Calculated properties

Task: estimate the HSE06 ΔSCF on r2SCAN+rVV10 geometries result for a surface Hf atom (bonded to 6 O, and to N of the adsorbate; 1.4 Å below the adsorbate-free surface's top heavy atom) beside intact adsorbed HfCp(NMe2)3 on amorphous HfO$_{2}$ with a surface OH density of 6.7 nm⁻² (adsorbate coverage of 0.84 per nm²) (remark: its lab check passed, but had no case like this; one small patch, and a learned potential made the glass; at best metastable, as a reacted form is lower; a bond of the surface opens; less sure for a transition metal in a compound).
Answer: XPS chemical shift of Hf 4f7/2 from the substrate component 0.57 eV